We ran DFT-HSE06 on Mn on the Ga site (Mn_Ga) in AsGa (charge 0, spin 2, about C3v symmetry, nucleus: Ga with 4 As at 2.44 to 2.46 Å, 4.01 Å from the atom with the most spin, mean of 3 alike) and found that its ∫(ρ↑ − ρ↓) dV over the atom's Voronoi cell is 0.008 electrons, its s-projected spin magnetization within the atom's PAW sphere is 0.005 electrons, its spin-up minus spin-down p occupation in the atom's PAW sphere is 0.004 electrons and its atomic d spin population ρd (PAW sphere) is -0.004 electrons.
When Y on La's site next to Y on La's site in hexagonal La2O3 (P-3m1) (charge -1, spin 1/2, about C1 symmetry, nucleus: La with 7 O at 2.36 to 2.89 Å, 3.73 Å from the atom with the most spin) is calculated with DFT-HSE06 (remark: the defect's images may have set the spin's place), the ∫(ρ↑ − ρ↓) dV over the atom's Voronoi cell is 0.064 electrons, the spin-up minus spin-down p occupation in the atom's PAW sphere is 0.002 electrons, the atomic d spin population ρd (PAW sphere) is 0.029 electrons and the f-projected spin magnetization within the atom's PAW sphere is 0.008 electrons.
We ran DD-PBE0 on HSE06 geometries on the Li interstitial neighboring N on the O site (Li_i–N_O) in alpha-quartz O2Si (charge +1, spin 1/2, about C1 symmetry, nucleus: Si with 3 O at 1.59 to 1.64 Å, 1 N at 1.72 Å and 1 Li at 2.58 Å, 1.72 Å from the atom with the most spin) and found that its ∫(ρ↑ − ρ↓) dV over the atom's Voronoi cell is 0.006 electrons.
When Si on the Al site neighboring Si on the Al site (Si_Al–Si_Al) in alpha-Al2O3 (R-3c) (charge -1, spin 1/2, about C3 symmetry, nucleus: Si with 3 O at 1.79 Å and 1 Si at 2.15 Å, part of the defect and with the most spin) is calculated with DD-PBE0 on HSE06 geometries (remark: this charge is never the stable one), the ∫(ρ↑ − ρ↓) dV over the atom's Voronoi cell is 0.512 electrons.
We ran r2SCAN on HSE06 geometries on a Si substitutional neighboring a Mg substitutional (Si_C–Mg_C) in diamond (C) (charge +1, spin 1/2, about Cs symmetry, nucleus: C with 3 C at 1.52 to 1.53 Å and 1 Si at 1.82 Å, 4.18 Å from the atom with the most spin) (remark: probably depends on the cell's size) and found that its ∫(ρ↑ − ρ↓) dV over the atom's Voronoi cell is 0.070 electrons.
We ran DD-PBE0 on HSE06 geometries on the vanadium interstitial neighboring an Au substitutional in Si (charge +2, spin 1, about C2v symmetry, nucleus: Si with 3 Si at 2.35 to 2.39 Å, 1 V at 2.45 Å and 1 Au at 2.48 Å, 2.45 Å from the atom with the most spin, mean of 2 alike) and found that its ∫(ρ↑ − ρ↓) dV over the atom's Voronoi cell is -0.061 electrons.
When Sc on the Zr site (Sc_Zr) in m-O2Zr (charge 0, spin 1/2, about C1 symmetry, nucleus: Sc with 7 O at 2.06 to 2.35 Å, part of the defect, 2.2 Å from the atom with the most spin) is calculated with r2SCAN on HSE06 geometries (remark: a lower, rearranged state exists), the ∫(ρ↑ − ρ↓) dV over the atom's Voronoi cell is -0.011 electrons.
When interstitial Rh in monoclinic HfO2 (P21/c) (charge 0, spin 1/2, about C1 symmetry, nucleus: Hf with 7 O at 2.04 to 2.24 Å, 4.05 Å from the atom with the most spin) is calculated with DD-PBE0 on HSE06 geometries (remark: this charge is never the stable one), the ∫(ρ↑ − ρ↓) dV over the atom's Voronoi cell is 0.006 electrons.
When a Ge vacancy neighboring a C substitutional (V_Ge–C_Ge) in Ge (at the measured lattice, charge -2, spin 1, about Cs symmetry, nucleus: Ge with 4 Ge at 2.44 to 2.48 Å, 3.55 Å from the atom with the most spin, mean of 2 alike) is calculated with PBEsol on HSE06 geometries, the ∫(ρ↑ − ρ↓) dV over the atom's Voronoi cell is 0.036 electrons.
When a Hf-site vacancy neighboring W on the Hf site (V_Hf–W_Hf) in ordered Hf0.5Zr0.5O2 (Pc) (polar orthorhombic phase, Hf and Zr in alternate (001) planes, charge -1, spin 1/2, about C1 symmetry, nucleus: Hf with 7 O at 2.02 to 2.29 Å, 3.26 Å from the atom with the most spin) is calculated with r2SCAN on HSE06 geometries (remark: this charge is never the stable one), the ∫(ρ↑ − ρ↓) dV over the atom's Voronoi cell is -0.002 electrons.
We ran PBEsol on HSE06 geometries on Bi on the Sn site (Bi_Sn) in tetragonal rutile O2Sn (charge 0, spin 1/2, about D2h symmetry, nucleus: Sn with 6 O at 2.06 to 2.07 Å, 5.73 Å from the atom with the most spin, mean of 8 alike) and found that its ∫(ρ↑ − ρ↓) dV over the atom's Voronoi cell is 0.002 electrons.
When vanadium on the Si site in 4H-CSi (P6_3mc) (4H polytype, charge -1, spin 1, on the quasi-cubic site of Si, about C3v symmetry, nucleus: C with 3 Si at 1.85 Å and 1 V at 2.06 Å, 2.06 Å from the atom with the most spin) is calculated with r2SCAN on HSE06 geometries, the ∫(ρ↑ − ρ↓) dV over the atom's Voronoi cell is 0.006 electrons.